Calculated properties

r²SCAN+rVV10 gives AP-bilayer GaTe of the GaSe type in AbbA BaaB stacking (stacking order: bottom → top, anions: uppercase) (remark: not checked against measurements) a valence band maximum with respect to the top-side vacuum level, at 0.12 of the Γ→K distance of -5.147 eV, a share of the VBM partial charge density in layer 1 from the bottom of 50 %, a share of the VBM partial charge density in layer 2 from the bottom of 50 %, a M-point conduction-band minimum (CBM) measured from the upper-surface vacuum level of -3.962 eV, a layer-projected weight of the conduction band minimum (CBM) on layer 1 from the bottom of 50 % and a layer-projected weight of the conduction band minimum (CBM) on layer 2 from the bottom of 50 %. DFT-LDA predicts that a parallel bilayer of boron phosphide in Ab Bc stacking (stacking order: bottom → top, anions: uppercase) (remark: not checked against measurements) has an energy of the valence band top measured from the vacuum level above of -5.227 eV and a conduction band edge with respect to the vacuum level above the slab of -4.563 eV. DFT-LDA predicts that ZrSSe (Se-Zr-S upward) on SnS2, AbC AcB stacked heterobilayer (atomic planes listed from the bottom, A/B/C for anions, layers strained to share one in-plane unit cell) (remark: not checked against measurements) has an energy of the valence band top measured from the vacuum level above of -5.835 eV and a conduction band edge with respect to the vacuum level above the slab of -5.499 eV. r²SCAN+rVV10 predicts that an α-In2Se3-type monolayer of In2SeTe2 (Se-In-Te-In-Te from the bottom) (geometry optimized from a polar guess, CN 4 metal at the bottom and CN 6 metal at the top) (remark: not checked against measurements; rough, as the gap is nearly or fully closed; another form is lower than the polar one) has an E_v relative to the top-surface vacuum level (maximum at k = 0.23 × ΓM from Γ) of -5.588 eV and a conduction band edge at Γ with respect to the vacuum level above the slab of -5.497 eV. optB86b-vdW predicts that a bilayer of GaSe-type GaInS2 (S-Ga-In-S from the bottom) on HfSe2 in AbC BaaB stacking (atomic planes listed from the bottom, A/B/C for anions, layers strained to share one in-plane unit cell) (remark: not checked against measurements) has an energy of the valence band top measured from the vacuum level above of -6.022 eV and a conduction band edge with respect to the vacuum level above the slab of -5.554 eV. HSE06 on r²SCAN+rVV10 geometries gives monolayer PtS2 supported by a polar CuGaP2Se6 monolayer (commensurate √3×√3/1×1 stack, 30° relative rotation, matching strain applied to the polar layer, its dipole moment directed towards PtS2, which faces its copper side) (remark: not checked against measurements; the polarity is only the starting one, as the polar layer doesn't keep both) a valence band maximum relative to the vacuum above, at K in the supercell's folded zone of -5.758 eV, a share of the VBM partial charge density in layer 1 from the bottom of 99 %, a share of the VBM partial charge density in layer 2 from the bottom of 1 %, a conduction band minimum relative to the vacuum above (at 0.72 of the way from Γ to K in the supercell's folded zone) of -4.358 eV, a layer-projected weight of the conduction band minimum (CBM) on layer 1 from the bottom of 4 % and a layer-projected weight of the conduction band minimum (CBM) on layer 2 from the bottom of 96 %. HSE06 on r²SCAN+rVV10 geometries predicts that a monolayer of SnS2 atop a polar In2Te3 monolayer isostructural with α-In2Se3 (2×2/√3×√3 interface, twist θ = 30°, polar sheet strained to commensurability, its P away from SnS2, contact on its CN = 6 side) (remark: not checked against measurements) has a valence band maximum relative to the vacuum above (at 0.40 of the way from Γ to K in the supercell's folded zone) of -5.766 eV, a share of the VBM partial charge density in layer 1 from the bottom of 100 %, a share of the VBM partial charge density in layer 2 from the bottom of 0.00 %, a CBM energy vs. upper vacuum level (supercell Γ point) of -4.981 eV, a layer-projected weight of the conduction band minimum (CBM) on layer 1 from the bottom of 1 % and a layer-projected weight of the conduction band minimum (CBM) on layer 2 from the bottom of 99 %. optB86b-vdW gives a bilayer of GaSe-type Ga2SSe (Se-Ga-Ga-S from the bottom) on ZrS2 in AbC AbbA stacking (atomic planes listed from the bottom, A/B/C for anions, layers strained to share one in-plane unit cell) (remark: not checked against measurements) an energy of the valence band top measured from the vacuum level above of -6.210 eV and a conduction band edge with respect to the vacuum level above the slab of -5.602 eV.